Computed values

compound	space group	case	theory	ground-state q$_{Bader}$(O) [e]	Bader charge difference Δq of O (defective minus pristine crystal) [e]
alpha-quartz silicon(IV) oxide	P3$_2$21, No. 154	N$_\text{i}$, charge -1, atom: O with 1 N at 1.46 Å and 1 Si at 1.83 Å, part of the defect	r2SCAN	-0.92	0.70